1. MgHgSe2 (P3m1): PET-OMat-S (machine-learned potential) average volume per atom 28.8 A^3/atom
2. Ni3Ag3Sn2 (Pm, #6), (001) biaxial strain, ε = +3.6%: PET-OMat-S (machine-learned potential) average volume per atom 16.8 A^3/atom